Computed values

At the LDA level, a nanosheet of monoclinic HfZrS₃Se (C2/m) (N = 2 layers) shows an electron affinity (EA) of 5.63 eV.
According to HSE06, orthorhombic SrO₃ (100) (Aea2) (11.7 Å thin film) has an electron affinity (EA) of 0.81 eV.
At the LDA level, a nanosheet of triclinic YPSe₄ (P1̄) (N = 2 layers) shows an electron affinity (EA) of 4.84 eV.
At the N12-SX level, a (110) film of K2Li2SnTe4 (about 9 Å thick (on the ordered crystal's own axes)) shows an electron affinity (EA) of 3.64 eV.
According to PBEsol, the (11-20) surface of ZnHfN2 (P3m1) (8.1 Å film) has an electron affinity (EA) of 2.36 eV.
At the r2SCAN level, tetragonal Cs₂SnCl₂I₂ (100) (I4/mmm) (5.5 Å thin film) shows an electron affinity (EA) of 2.19 eV.
According to mBEEF, rhombohedral In₂Ga₂N₃As (112̄0) (R3m) (8.9 Å thin film) has an electron affinity (EA) of 4.76 eV.
At the sX-LDA level, monoclinic GaAlBAs₃ (010) (Cm) (5.6 Å thin film) shows an electron affinity (EA) of 5.07 eV.
According to HISS+SOC, trigonal CsTlTe (112̄0) (P3m1) (12.4 Å thin film) has an electron affinity (EA) of 2.46 eV.
At the HSE06 level, a sheet of MnSnS4 (P2/m) (3 layers) (remark: doubtful) shows an electron affinity (EA) of 5.93 eV.
According to PBEsol, trigonal TlCdSbCl₆ (112̄0) (P312) (13.7 Å thin film) has an electron affinity (EA) of 3.46 eV.
According to r2SCAN, orthorhombic In₃Ga₂PSb₄ (100) (Imm2) (6.6 Å thin film) has an electron affinity (EA) of 4.52 eV.
At the PBEsol level, rhombohedral Ga₂Al₃PAs₄ (112̄0) (R3m) (6.0 Å thin film) shows an electron affinity (EA) of 5.07 eV.
At the PBEsol level, tetragonal BeAg₂SnS₄ (100) (I4̄) (14.1 Å thin film) shows an electron affinity (EA) of 4.08 eV.
According to r2SCAN+rVV10, monoclinic NaFeGe₂O₆ (001) (C2/c) (5.3 Å thin film) (remark: not the ground state) has an electron affinity (EA) of 5.71 eV.
At the r2SCAN level, tetragonal Ba₃In₂O₄S₂ (101) (I4/mmm) (12.7 Å thin film) shows an electron affinity (EA) of 3.94 eV.
According to HISS, a nanosheet of monoclinic In₂Ga₂Se₅Te (Cm) (layer count 1) (remark: doubtful) has an electron affinity (EA) of 4.98 eV.
At the rVV10 level, a sheet of WMo3Se4Te4 (Cm) (3 layers) (remark: doubtful) shows an electron affinity (EA) of 5.35 eV.
According to r2SCAN, cubic Cs₂GeBr₆ (111) (Fm3̄m) (12.3 Å thin film) has an electron affinity (EA) of 4.89 eV.
According to HSE06, the (100) surface of Na2ZnPH (P21/m) (12.0 Å film) has an electron affinity (EA) of 0.92 eV.
According to HSE06, a Si-for-P substitution in a sheet of RhPCl₂ (1-in-9 replacement) (remark: doubtful: the cell's symmetry or starting geometry may have kept it from a lower structure) has an electron affinity (EA) of 6.58 eV.
At the r2SCAN level, monoclinic AgZnInSe₃ (010) (Cm) (8.3 Å thin film) shows an electron affinity (EA) of 4.21 eV.
According to rVV10, a nanosheet of triclinic Sn₂S₃Se (P1̄) (N = 2 layers) has an electron affinity (EA) of 5.72 eV.
At the r2SCAN level, monoclinic Ni₄ZnO₅ (100) (C2/m) (12.8 Å thin film) (remark: not the ground state; doubtful) shows an electron affinity (EA) of 4.67 eV.
At the HSE06+D3 level, a nanosheet of monoclinic Pt₃SeS₅ (Cm) (N = 2 layers) (remark: doubtful) shows an electron affinity (EA) of 4.22 eV.
According to WC, the (11-20) surface of AlSiCN (P3m1) (9.3 Å film) has an electron affinity (EA) of 3.14 eV.
According to PBEsol, orthorhombic Cd₂Zn₃S₂Se₃ (100) (Imm2) (4.0 Å thin film) has an electron affinity (EA) of 3.57 eV.
At the HISS level, the (100) surface of MgAg2TiSe4 (I-4) (11.8 Å film) shows an electron affinity (EA) of 4.31 eV.
According to r2SCAN+rVV10, a nanosheet of monoclinic Mo₂SSe₂Te (Cm) (N = 4 layers) (remark: doubtful) has an electron affinity (EA) of 4.13 eV.
At the LDA level, a sheet of Hf2SnS5Se shows an electron affinity (EA) of 5.74 eV.
At the r2SCAN level, trigonal Sn₃As₂S₆ (101̄1) (P3̄) (13.2 Å thin film) shows an electron affinity (EA) of 3.52 eV.
According to r2SCAN, monoclinic Sn₅SSe₄ (100) (C2/m) (6.0 Å thin film) has an electron affinity (EA) of 4.14 eV.